Computed values

| formula | symmetry | system | functional | remark | result |
|---|---|---|---|---|---|
| amorphous Al2O3 on amorphous InGaZn4O7 | - | O atom (bonded to 1 H at 0.97 Å and 3 Al at 1.91 to 1.98 Å; bonded to the added H; 1.8 Å into the amorphous Al2O3 from the interface) at interstitial H (charge +1; 1.1 Å into the amorphous Al2O3 from the interface) in a stack | PBEsol ΔSCF on HSE06 geometries | atoms' shifts narrowly missed their lab check; one small model of the interface | core-level O 1s binding-energy shift (relative to the same atom without the defect) 3.00 eV; initial-state part of the O 1s shift (relative to the same atom without the defect) 2.63 eV; final-state (screening) part of the O 1s shift (relative to the same atom without the defect) 0.37 eV |
| amorphous SiO2 surface at a coverage of 4.1 OH per nm² | - | O atom (in a molecule with no bond to the surface; bonded to C; accepting 2 H bonds from O) of intact adsorbed acetylacetone (enol), 0.69 nm⁻² coverage | HSE06 ΔSCF on r2SCAN+rVV10 geometries | not checked against measurements; one small patch, and a learned potential made the glass; the surface is metastable, as it has a lower form | core-level O 1s binding-energy shift (relative to O bonded to C in gaseous Hacac) 0.40 eV |
| reduced-density amorphous InGaZnO4 (ρ = 4.75 g cm⁻³) | - | O atom (neighbours Zn at 1.91 Å (which has 4 O), In at 2.07 Å (4 O), In at 2.20 Å (5 O); 2.87 Å from the defect) at an O vacancy (charge 0; the missing O was bonded to 3 In; nearest metals In at 1.8 Å, In at 1.9 Å, In at 2.3 Å, Ga at 3.2 Å and Zn at 3.6 Å) | HSE06 ΔSCF on r2SCAN geometries | not checked against measurements; a learned potential made the glass | core-level O 1s binding-energy shift (relative to its element's mean in the defect-free film) -0.67 eV |
| amorphous mixed oxide of indium, gallium and zinc in the atomic proportions 2:1:1 | - | O atom (neighbours Zn at 2.07 Å (which has 4 O), In at 2.15 Å (5 O), In at 2.26 Å (5 O), In at 2.35 Å (6 O)), defect-free, melt-quenched sample 5 | r2SCAN ΔSCF | not checked against measurements; a learned potential made the glass | core-level O 1s binding-energy shift (relative to its element's mean in the defect-free film) -0.08 eV |
| amorphous mixed oxide of indium, gallium and zinc in the atomic proportions 5:1:3 | - | O atom (neighbours Zn at 1.92 Å (which has 4 O), Ga at 1.94 Å (5 O), In at 2.19 Å (5 O), In at 2.35 Å (6 O); 3.21 Å from the defect) at an O vacancy (charge +2; the missing O was bonded to 1 Ga and 2 Zn; nearest metals Zn at 2.4 Å, Ga at 2.5 Å, Zn at 2.7 Å, Zn at 3.0 Å and Zn at 3.4 Å) | HSE06 ΔSCF on r2SCAN geometries | not checked against measurements; a learned potential made the glass; includes a lasting rearrangement of the glass; without the cell's charged background, about 0.2 eV higher per unit of positive charge | core-level O 1s binding-energy shift (relative to its element's mean in the defect-free film) 0.26 eV |
| SiO2/Si(110) | - | O atom (bonded to 2 Si at 1.63 to 1.64 Å with an angle of 141°; 1.6 Å from the defect's centre; 0.5 Å into the Si from the interface) at a Si vacancy (charge +1; spin moment 1 μB; 1.0 Å into the Si from the interface) in a stack | r2SCAN ΔSCF on HSE06 geometries | atoms' shifts narrowly missed their lab check; one small model of the interface; the mean of any spin-split line; atoms move off their sites; includes this model's interface dipole | core-level O 1s binding-energy shift (relative to the mean line inside the amorphous SiO2 without the defect) -0.24 eV |
| rutile germania | P42/mnm, tetragonal | pair made of substitutional Al on the Ge site and an O-site vacancy, charge -1, atom: O with 1 Al at 1.86 Å and 2 Ge at 1.87 to 1.89 Å, 1.9 Å from the defect | HSE06 ΔSCF on r2SCAN geometries | such values missed their lab check | core-level O 1s binding-energy shift (relative to the perfect crystal) -0.54 eV |
| amorphous In-Ga-Zn oxide (In:Ga:Zn = 2:2:1) | - | O atom (of a hydroxyl; neighbours Zn at 2.00 Å (which has 4 O), Ga at 2.01 Å (6 O), In at 2.31 Å (6 O); H at 0.975 Å; 0.98 Å from the defect) at interstitial H (charge -1; as a hydroxyl; nearest metals Ga at 2.4 Å, In at 2.4 Å, Zn at 2.5 Å, Zn at 2.7 Å and In at 3.1 Å) | LAK ΔSCF on r2SCAN geometries | a learned potential made the glass; metals trap two of the electrons, and in HSE06 such forms are almost never as stable as charge +1; includes a lasting rearrangement of the glass; without the cell's charged background, about 0.2 eV higher per unit of positive charge | core-level O 1s binding-energy shift (relative to its element's mean in the defect-free film) 1.32 eV |
| amorphous In-Zn oxide (In:Zn = 5:1) | - | O atom (neighbours Zn at 1.98 Å (which has 4 O), In at 2.09 Å (5 O), In at 2.30 Å (6 O), In at 2.31 Å (5 O); 2.71 Å from the defect) at interstitial H (charge -1; as H on metal; nearest metals In at 1.8 Å, In at 2.6 Å, In at 2.7 Å, In at 3.0 Å and In at 3.1 Å) | LAK ΔSCF on r2SCAN geometries | not checked against measurements; a learned potential made the glass; usually not the lowest form at this charge; without the cell's charged background, about 0.2 eV higher per unit of positive charge | core-level O 1s binding-energy shift (relative to its element's mean in the defect-free film) 0.10 eV |
| amorphous mixed oxide of indium, gallium and zinc in the atomic proportions 3:1:2 | - | O atom (neighbours Ga at 1.85 Å (which has 4 O), In at 2.03 Å (5 O), In at 2.08 Å (5 O); 3.81 Å from the defect) at interstitial H (charge -1; as H on metal; nearest metals Zn at 1.7 Å, In at 1.9 Å, Ga at 2.4 Å, Zn at 3.2 Å and In at 3.3 Å) | r2SCAN ΔSCF | not checked against measurements; a learned potential made the glass; usually not the lowest form at this charge; without the cell's charged background, about 0.2 eV higher per unit of positive charge | core-level O 1s binding-energy shift (relative to its element's mean in the defect-free film) 0.14 eV |
| In-terminated InAs(001) capped with HfO2 | - | O atom (bonded to 1 Hf at 1.93 Å and 1 In at 2.02 Å with an angle of 128°; at the interface) in a stack | PBEsol ΔSCF on HSE06 geometries | atoms' shifts narrowly missed their lab check; one small model of the interface | core-level O 1s binding-energy shift (relative to the mean line inside the amorphous HfO2) -1.36 eV; initial-state part of the O 1s shift (relative to the mean line inside the amorphous HfO2) -0.71 eV; final-state (screening) part of the O 1s shift (relative to the mean line inside the amorphous HfO2) -0.65 eV |
| amorphous HfO2 sandwiched between Ti3AlC(001) electrodes | - | O atom (bonded to 2 Hf at 2.00 to 2.03 Å and 1 Ti at 2.00 Å; 2.8 Å from the defect's centre; 2.0 Å into the amorphous HfO2 from the electrode's outer plane) at an O vacancy (1.8 Å into the amorphous HfO2 from the electrode's outer plane) in a stack | r2SCAN ΔSCF | atoms' shifts narrowly missed their lab check; one small model of the interface; the stack's own moments are left out | core-level O 1s binding-energy shift (relative to the same atom without the defect) -0.02 eV |
| amorphous In-Zn oxide (In:Zn = 1:1) | - | O atom (neighbours Zn at 1.97 Å (which has 4 O), In at 2.10 Å (5 O), In at 2.14 Å (5 O), In at 2.62 Å (5 O); 2.54 Å from the defect) at an O vacancy holding two H (charge 0; as two H on metals; the missing O was bonded to 3 In and 1 Zn; nearest metals Zn at 1.9 Å, In at 2.1 Å, In at 2.2 Å, In at 2.7 Å and Zn at 3.2 Å) | LAK ΔSCF on r2SCAN geometries | not checked against measurements; a learned potential made the glass | core-level O 1s binding-energy shift (relative to its element's mean in the defect-free film) -0.15 eV |
| alpha-aluminum oxide | R-3c, rhombohedral | pair made of substitutional Ga on the Al site and an O-site vacancy, charge 0, atom: O with 3 Al at 1.83 to 1.93 Å and 1 Ga at 2.17 Å, 2.2 Å from the defect | r2SCAN ΔSCF | such values missed their lab check | core-level O 1s binding-energy shift (relative to the perfect crystal) -0.51 eV; initial-state part of the O 1s shift (relative to the perfect crystal) -0.24 eV; final-state (screening) part of the O 1s shift (relative to the perfect crystal) -0.27 eV |
| amorphous mixed oxide of indium, gallium and zinc in the atomic proportions 1:3:2 | - | O atom (neighbours Ga at 1.80 Å (which has 4 O), In at 2.05 Å (5 O), Zn at 2.18 Å (5 O); 2.7 Å from the defect) at interstitial H (charge -1; as H on metal; nearest metals Zn at 1.6 Å, Ga at 1.8 Å, Zn at 2.8 Å, Zn at 2.9 Å and Ga at 2.9 Å) | r2SCAN ΔSCF | not checked against measurements; a learned potential made the glass; usually not the lowest form at this charge; without the cell's charged background, about 0.2 eV higher per unit of positive charge | core-level O 1s binding-energy shift (relative to its element's mean in the defect-free film) -0.72 eV |
| metal-insulator-metal stack (amorphous Al2O3, Mo(110) electrodes, O excess of 6.2 atoms/nm²) | - | O atom (bonded to 2 Al at 1.70 to 1.85 Å and 1 Mg at 1.98 Å; bonded to the added Mg; 3.3 Å into the amorphous Al2O3 from the electrode's outer plane) at Mg on Al's site (2.5 Å into the amorphous Al2O3 from the electrode's outer plane) in a stack | LAK ΔSCF on r2SCAN geometries | atoms' shifts narrowly missed their lab check; one small model of the interface; the stack has a lower, rebuilt form; the shift's zero is unsure by a few tenths of an eV | core-level O 1s binding-energy shift (relative to the mean line 3 to 5.5 Å from the metal in the amorphous Al2O3 without the defect) -1.43 eV |
| amorphous In-Ga-Zn oxide (In:Ga:Zn = 5:1:6) | - | O atom (neighbours Ga at 1.88 Å (which has 4 O), In at 2.11 Å (5 O), In at 2.25 Å (6 O); 3.24 Å from the defect) at an O vacancy holding one H (charge -1; as H on metal; the missing O was bonded to 2 In and 2 Zn; nearest metals Zn at 2.0 Å, Zn at 2.1 Å, In at 2.1 Å, In at 2.3 Å and In at 3.7 Å) | LAK ΔSCF on r2SCAN geometries | not checked against measurements; a learned potential made the glass; metals trap two of the electrons, and in HSE06 such forms are almost never as stable as charge +1; includes a lasting rearrangement of the glass; without the cell's charged background, about 0.2 eV higher per unit of positive charge | core-level O 1s binding-energy shift (relative to its element's mean in the defect-free film) -0.02 eV |
| bare m-HfO2(-111) surface | - | O atom (bonded to C, and to Hf of the surface; O-C 1.17 Å, O-surface Hf 2.48 Å; one of 2 alike) of intact adsorbed Mo(CO)6, 0.76 nm⁻² coverage | r2SCAN ΔSCF on r2SCAN+rVV10 geometries | not checked against measurements | core-level O 1s binding-energy shift (relative to O bonded to C in gaseous hexacarbonylmolybdenum) -1.70 eV; initial-state part of the O 1s shift (relative to O bonded to C in gaseous hexacarbonylmolybdenum) -0.46 eV; final-state (screening) part of the O 1s shift (relative to O bonded to C in gaseous hexacarbonylmolybdenum) -1.24 eV |
| amorphous HfO2/amorphous SiO2 heterostructure | - | O atom (bonded to 2 Si at 1.62 to 1.69 Å and 1 Hf at 2.40 Å; 2.5 Å from the defect's centre; 0.8 Å into the amorphous SiO2 from the interface) at an O vacancy with added F (charge +1; 0.1 Å into the amorphous HfO2 from the interface) in a stack | HSE06 ΔSCF | atoms' shifts narrowly missed their lab check; one small model of the interface | core-level O 1s binding-energy shift (relative to the same atom without the defect) 0.75 eV |
| Si(110) slab with every first-layer Si singly terminated by H | - | O atom (in Cl2HMoO2; bonded to Mo, and to Si of the surface) of reacted MoO2Cl2 (turned into Cl2HMoO2 (with H from the slab, on Si)), 0.80 nm⁻² coverage | HSE06 ΔSCF on r2SCAN+rVV10 geometries | not checked against measurements; other products may be lower; less sure, as electrons probably drifted into a level that the hole pulls down | core-level O 1s binding-energy shift (relative to O bonded to Mo in gaseous MoO2Cl2) -2.33 eV |
| amorphous In-Zn oxide (In:Zn = 1:3) | - | O atom (neighbours Zn at 1.97 Å (which has 4 O), Zn at 1.98 Å (4 O), In at 2.09 Å (5 O), Zn at 2.37 Å (4 O); 2.52 Å from the defect) at an O vacancy holding one H (charge +1; as H on metal; the missing O was bonded to 1 In and 3 Zn; nearest metals Zn at 1.9 Å, Zn at 2.0 Å, In at 2.3 Å, Zn at 2.4 Å and Zn at 3.1 Å) | LAK ΔSCF on r2SCAN geometries | not checked against measurements; a learned potential made the glass; without the cell's charged background, about 0.2 eV higher per unit of positive charge | core-level O 1s binding-energy shift (relative to its element's mean in the defect-free film) 0.13 eV |
| clean Ir(111) | - | O atom (bonded to C and Si; one of 2 alike) of intact adsorbed Si(OEt)4, 0.98 nm⁻² coverage | r2SCAN ΔSCF on r2SCAN+rVV10 geometries | not checked against measurements | core-level O 1s binding-energy shift (relative to O bonded to C and Si in gaseous Si(OEt)4, after adding the adsorbate-free surface's work function) 0.18 eV; initial-state part of the O 1s shift (relative to O bonded to C and Si in gaseous Si(OEt)4, after adding the adsorbate-free surface's work function) 1.76 eV; final-state (screening) part of the O 1s shift (relative to O bonded to C and Si in gaseous Si(OEt)4, after adding the adsorbate-free surface's work function) -1.58 eV |
| beta-Ga2O3 | C2/m | interstitial H next to interstitial O, charge +1, on the O site with 3 Ga at 1.84 to 1.94 Å, atom: O with 1 H at 1.02 Å, 3 Ga at 1.95 to 2.11 Å and 1 O at 2.39 Å, 1.0 Å from the defect | PBEsol ΔSCF on r2SCAN geometries | such values missed their lab check | core-level O 1s binding-energy shift (relative to the same site in the perfect crystal) 1.91 eV; core-level O 1s binding-energy shift (relative to the mean over O's sites in the perfect crystal) 1.69 eV |
| single-layer MoS2 with an amorphous HfO2 overlayer | - | O atom (bonded to 1 O at 1.44 Å and 3 Hf at 2.29 to 2.32 Å; 1.4 Å from the defect's centre; 3.2 Å into the amorphous HfO2 from the interface) at an O dangling bond (backed by one Hf) (charge +1; 2.4 Å into the amorphous HfO2 from the interface) in a stack | r2SCAN ΔSCF on HSE06+D3(BJ) geometries | atoms' shifts narrowly missed their lab check; one small model of the interface; atoms move off their sites | core-level O 1s binding-energy shift (relative to the mean line inside the amorphous HfO2 without the defect) 2.72 eV |